Simulation summary

| compound | symmetry | system | method | remark | γ_surf [J/m2] | measured |
|---|---|---|---|---|---|---|
| (100)-oriented Ag2KSbTe4 surface | I-42m, no. 121 | 18.3 Å film | RPBE | doubtful: it includes the strain energy of another functional's geometry | 0.05 | - |
| (11-20)-oriented MoTaCN surface | P3m1, no. 156 | 8.8 Å film | PET-MAD-S 1.6 (machine-learned potential) | - | 2.43 | - |
| (100)-oriented FeB-type titanium monosilicide surface | Pnma, no. 62 | 9.7 Å film | vdW-DF-C09 | doubtful: it includes the strain energy of another functional's geometry | 2.86 | - |
| InGa2N3 | Cmc21 | (100) surface, 10.0 Å film | PW91 | doubtful: it includes the strain energy of another functional's geometry | 1.59 | - |
| GaAl2As2Sb | P3m1 | (11-20) surface, 8.3 Å film | PET-OMat-S+D3(BJ) (machine-learned potential) | - | 0.76 | - |
| (001)-oriented MnP-type platinum monogermanide surface | Pnma, no. 62 | 9.1 Å film | PBEsol | - | 1.38 | - |
| (010)-oriented Ga3As2Sb surface | Imm2, no. 44 | 18.8 Å film | LDA | doubtful: it includes the strain energy of another functional's geometry | 0.78 | - |
| dinickel boride (Ni2B) | I4/mcm, no. 140 | (100) surface plane, 9.8 Å film | PBEsol | - | 3.13 | - |
| titanium dioxide(B) | - | (001) surface plane, 18.8 Å film | MACE-MPA-0 (machine-learned potential) | - | 0.35 | TiO2 (rutile, P42/mnm): mean surface energy 2.2 J/m² (surface enthalpy) |
| (11-20)-oriented NaSbTe2 surface | R-3m, no. 166 | 8.7 Å film | PBEsol | - | 0.32 | - |
| (001)-oriented fcc gold surface | - | 6.2 Å film | r²SCAN | - | 1.06 | Au (Fm-3m): mean surface energy 1.41 J/m² (at melting point, in vacuum, zero creep) |
| (100)-oriented Zn3S2Se surface | Imm2, no. 44 | 3.8 Å film | SevenNet-0 (machine-learned potential) | - | 0.30 | - |